DFT results

Compound  Symmetry  System  Theory  Remark  ³³S nuclear quadrupole coupling constant [MHz]  Voronoi spin population of the atom [electrons]
monoclinic HfO2  #14  defect pair of a barium substitutional on hafnium and a sulfur substitutional on oxygen, charge -1, spin 1/2, on the O site with 3 Hf at a mean 2.08 Å, about C1 symmetry, nucleus: S with 2 O at 2.31 to 2.54 Å, 3 Hf at 2.45 to 2.71 Å and 1 Ba at 2.97 Å, part of the defect and with the most spin  PBEsol on HSE06 geometries  this charge is never the stable one  -26.8  0.514
zinc blende GaP  -  defect pair of an oxygen substitutional on phosphorus and a sulfur substitutional on phosphorus, charge +1, spin 1/2, about Cs symmetry, nucleus: S with 4 Ga at 2.42 to 2.46 Å, part of the defect, 2.46 Å from the atom with the most spin  r2SCAN on HSE06 geometries  this charge is never the stable one  2.01  0.059